DFT results

Mg migration by the vacancy mechanism in Ni2Al3 in P-3m1 (on Al's site, paired with a vacancy of Al) was studied in r2SCAN (remark: in the lowest pair an atom of Ni has filled the Al vacancy and left its own site empty), where its QTAIM charge of Mg in the ground-state configuration equals 1.54 e, its magnetic moment of Mg in the lowest-energy state equals 0 μB, its defect-induced volume change upon relaxation, lowest-energy state equals -3.0 Å^3, its shortest Mg-Ni distance in the lowest-energy state equals 2.54 angstrom and its shortest Mg-Al distance in the lowest-energy state equals 2.89 angstrom.
A Zn atom (bonded to 4 O at 1.94 to 2.15 Å) in Ga-Zn-O in the amorphous phase (Ga:Zn at. ratio 1:5) (melt-quench model no. 3, without defects) was studied in LAK on r2SCAN geometries (remark: such values missed their lab check; a learned potential made the glass), where its nuclear quadrupole coupling constant C_Q of ⁶⁷Zn equals 17.2 MHz.
Within rev-vdW-DF2, CH2CCHC(CH2)OH on the Ni/Si-terminated NiSi(010) surface (b < a < c setting) (remark: this method missed its lab check on binding energies) is found to have an adsorption free energy in the harmonic approximation at 200 °C and 10 Pa of -1.88 eV, an adsorption free energy in the harmonic approximation at 300 °C and 10 Pa of -1.57 eV and an adsorption free energy in the harmonic approximation at 400 °C and 10 Pa of -1.25 eV.
An O atom (bonded to 4 In at 2.08 to 2.25 Å) in In-Ga-O in the amorphous phase (In:Ga at. ratio 3:1) (melt-quench model no. 5, without defects) was studied in r2SCAN with semicore states (remark: such values missed their lab check; a learned potential made the glass; the sign means little, as η is near 1), where its C_Q (e²qQ/h) of ¹⁷O equals 2.24 MHz.
Randomly placed Zr vacancies in Zr4Al3 in P6/mmm (6.2 per 100 lattice sites, or 11% of the Zr sites, begun with parallel moments, atoms at rest, averaged over directions, two spin channels in parallel) was studied in r2SCAN + Kubo-Greenwood on PBEsol geometries (remark: spin mixing could raise it; some moments ended antiparallel, which may not be the lowest order; many defects may have changed form on relaxing; this functional tends to overestimate metals' moments; relaxed without spin), where its residual resistivity ρ_0 equals 155 micro-ohm cm and its specific residual resistivity of the defects ρ_0/c equals 25 μΩ cm per % of sites.
Within r2SCAN+rVV10, the band of the Si-H stretch of SiH bonded to three Si (one mode per cell) at the reacting site after the step SiH3* → SiH* + H2(g) (at two bonded surface atoms (Ge-SiH3 and Ge-H)) on otherwise hydrogen-terminated Si(110) surface (1.3 nm² surface cell) (remark: not checked against measurements; the product may have lower forms) is found to have a per-cell infrared absorption intensity for light polarized normal to the surface of 5.5 km/mol.
Within r2SCAN, an O atom (bonded to 4 Zn; 3.63 Å from the defect) at an O vacancy (charge +2; the missing O was bonded to 1 Ga and 3 Zn; nearest metals Zn at 2.5 Å, Zn at 2.7 Å, Zn at 2.8 Å, Zn at 2.9 Å and Ga at 3.0 Å) in Ga-Zn-O in the amorphous phase (Ga:Zn at. ratio 1:2) (remark: such values missed their lab check; a learned potential made the glass; includes a lasting rearrangement of the glass) is found to have a C_Q (e²qQ/h) of ¹⁷O of 1.66 MHz and an electric field gradient asymmetry parameter of 0.63.
An O atom (bonded to 2 In, 1 Ga and 1 Zn; to 1 In, 1 Ga and 1 Zn without the defect; 2.70 Å from the defect) at interstitial H (charge -1; as H on metal; nearest metals Zn at 1.6 Å, Ga at 1.8 Å, Ga at 2.6 Å, Ga at 3.2 Å and In at 3.2 Å) in amorphous mixed oxide of indium, gallium and zinc in the atomic proportions 1:2:1 was studied in LAK on r2SCAN geometries (remark: such values missed their lab check; a learned potential made the glass; usually not the lowest form at this charge; includes a lasting rearrangement of the glass), where its C_Q (e²qQ/h) of ¹⁷O equals 6.00 MHz.
Within PBEsol on r2SCAN geometries, Cr interstitial migration in ZrB2 in P6/mmm, No. 191 (remark: not checked against measurements; may not be converged with the cell's size) is found to have a transition-state solution energy of Cr, highest saddle, vs. elemental bulk Cr of 10.44 eV.
CHOH adsorbed on Mo(321) precovered with 2.4 (Cp) per nm² (1.67 nm² cell) was studied in optB88-vdW//rev-vdW-DF2 (remark: the same calculation in rev-vdW-DF2 missed its lab check on clean surfaces; the layer has a lower arrangement that the search missed; the clean surface's cell may differ in width), where its ΔΔE_ads vs. clean surface (positive = weaker binding) equals -0.05 eV.
Within r2SCAN+rVV10, SrZrO3 perovskite with 2 Sc on Zr sites and 1 oxygen vacancy per 8 f.u. (cell relaxed to zero stress, most favorable configuration found, in space group Pm, pseudocubic coordinate system with a ≤ b ≤ c) (remark: not checked against measurements; includes local shifts around the defects) is found to have a site-averaged Zr polar displacement δ_a of 0.000 angstrom, an average polar shift of Zr in the b direction of 0.021 angstrom, an average c-axis polar displacement of zirconium atoms of 0.016 angstrom and an ionic contribution to the polarization based on formal charges of 2.1 μC cm⁻².
Within PBE0-D3(BJ), gaseous W(SiMe3)F5 is found to have a dipole moment of the molecule, μ of 3.47 D.